Na substituting for Mo in free-standing monolayer 2H-MoS2 was studied in r2SCAN+rVV10 (remark: such values missed their lab check), where its trap level Et − Ev (-/2-) equals 1.97 eV, its trap depth Ec − Et (-/2-) equals -0.20 eV and its vacuum-aligned ε(-1/-2) equals -4.19 eV. Within r2SCAN-D4/SMD//B3LYP-D4, oxidative attack by peroxyacetic acid on the Si–H bond of SiF3-H in aqueous medium (reactants plus 3 explicit H2O, etchant conc. 1 M, multistep oxidative route) (remark: this method missed its lab check; B3LYP-D4 and ωB97M-V disagree, so the saddle may be misplaced) is found to have a ΔG‡(25 °C, largest rise from reactants or any earlier minimum) of 26.7 kJ mol⁻¹ and a lg(k/s⁻¹) per bond from Eyring theory at 25 °C and c(etchant) = 1 mol/L of 8.1. V_Pt migration in fcc Pt (path: a nearest-neighbour hop) was studied in RPBE (remark: the same calculation in PBEsol missed its lab check), where its ΔVm (> 0 if the migration barrier rises under compression) equals 2.9 Å³, its strain derivative of the migration barrier for biaxial strain in the (111) plane (tensile positive), minimum over orientations equals -47 meV/%, its dE_m/dε for in-plane biaxial strain, (111) plane (ε > 0 in tension, max. over orientations) equals -14 meV/%, its smallest signed change in migration barrier per unit tensile strain over all orientations, uniaxial stress along [100] equals -83 meV/% and its max. dE_m/dε over orientations (uniaxial stress ∥ [100], tensile ε > 0) equals 31 meV/%. the gas-phase ion-pair formation e⁻ + Ni(CO)2(SMe2) → Ni(CO)2⁻ + Me2S⁺ + e⁻ was studied in ωB97M-V//ωB97X-D3(BJ) (remark: not checked against measurements; the double hybrid and the other functionals disagree), where its thermochemical threshold at 0 K equals 9.17 eV. a free-standing (112) slab of tetragonal (P42/nmc) ZrO2 with 8 cation layers (indexed with a = 3.6 Å, b = 3.6 Å, c = 5.2 Å, coverage of 2 H2O per 37 Å² on each surface) was studied in r2SCAN+rVV10 (remark: the same calculation in HSE06 missed its lab check; it may have no barrier to the lower form; sensitive to the arrangement of H; only metastable; the k-mesh can miss a band edge), where its bulk-referenced ionization potential (average of the two surfaces) equals 6.98 eV. Within r²SCAN, a freestanding 0.59-nm-thick (001)-oriented thin film of NbAs [I41md] (non-symmetric slab, 4 layers of atoms, niobium-terminated upper face decorated with ordered nitrogen adatoms (8.3 nm⁻²), at 300 K, current parallel to the more resistive <100> axis in the film plane) (remark: not checked against measurements) is found to have a conductance per unit width in the ballistic limit of 5.06 G₀/nm, a ballistic conductance per unit area of 0.665 ×10¹⁵ S/m², a ballistic conductance per area normalized to the bulk value of 13.2 and an electrical conductivity normalized to the bulk value for the same constant relaxation time of 7.32. the bimolecular gas-phase exchange MoF6 + Al(C2H5)3 → Mo(C2H5)F5 + Al(C2H5)2F was studied in PBE0-D3(BJ)//ωB97X-D3(BJ) (remark: not checked against measurements), where its ΔH‡(298 K) relative to separated reactants on the singlet surface equals -7.5 kJ mol⁻¹. Within harmonic transition-state theory on optB88-vdW//rev-vdW-DF2, the reaction Al(CH3)* → Al* + CH3* on Al-terminated Al3Ti(110) (remark: the same calculation in rev-vdW-DF2 missed its lab check on barriers) is found to have a log10(kf/s⁻¹) at 200 °C of 0.7, a log10(kf/s⁻¹) at 300 °C of 2.7, a log10(kf/s⁻¹) at 400 °C of 4.1 and a log10 of the reverse rate coefficient in s⁻¹ per surface site at 300 °C, for unit coverages of the reacting species of 7.2. a regular O atom near the interface of amorphous HfO2 on amorphous In3GaZn2O8 (1.7 Å into the amorphous In3GaZn2O8 from interface 1, total charge +1, reaction: O-H → H on another O, sought towards the channel's middle) was studied in HSE (remark: one path at one site in one model; the products have a lower arrangement; not checked against measurements), where its barrier height for the reverse reaction equals 0.47 eV and its energy difference between final and initial states, E_f − Ei equals 0.31 eV. Within RPBE//rev-vdW-DF2, CH3C(C)CHCC* → CH3C(C)CHC* + C* on Ru(0001) is found to have an ETS − EIS, with the adsorbed reactant as initial state of 0.96 eV. Within ωB97M-V/SMD//B3LYP-D4 with 12 explicit outer waters, Ru(OH)2(H2O)4⁺ (aq) (six-coordinate octahedral, total spin 1/2) is found to have a mean total intrinsic atomic orbital (IAO) charge of the outer-shell waters of 0.27 e. Ir [Fm-3m] (under [211] uniaxial tensile stress) was studied in r²SCAN (remark: past the first instability in r2SCAN), where its lowest phonon frequency at 7.5% tensile strain (small-supercell wavevectors, translational modes excluded, negative if imaginary) equals -1.17 THz and its lowest phonon frequency at 12.5% tensile strain (small-supercell wavevectors, translational modes excluded, negative if imaginary) equals -2.80 THz.